Simulation summary

Within DFT (r2SCAN), Fe substituting for Cu (site 2 of 3) in SrCa2Cu9 (C2/m) (1 in 27) is found to have a substitution energy E_sub of 0.92 eV. orthorhombic intermetallic Pt3Ni5 (Cmmm, no. 65) was studied in DFT (PBEsol), where its average DOS within approximately ±0.4 eV of the Fermi level equals 1.510 states/eV per atom, its spin polarization near the Fermi level equals -42.83 % and its highest spin magnetic moment among all atomic sites equals 0.702 μB. Within vdW-DF-cx, substitutional Ni on the Sb site (NiSb) (3-fold site) in monoclinic As1 S2 Sb2 (C2/m, no. 12) (1 in 12) is found to have a calculated energy of the lowest unoccupied state relative to the highest occupied state of 0.000 eV. A (110)-oriented surface of orthorhombic intermetallic Mg2YAu (Cmcm, no. 63) (12.1 Å film) was studied in r2SCAN+SOC (remark: doubtful: it includes the strain energy of another functional's geometry), where its surface energy equals 1.17 J m⁻².